[DFT-r2SCAN] Sr₂LaRh₄Sb₃ (P4̄m2): net moment = 0.05 μB per atom
[r2SCAN+U] Ag2Ni(BO3)2 (C2/m): distance to the next valence band of its spin = 0.11 eV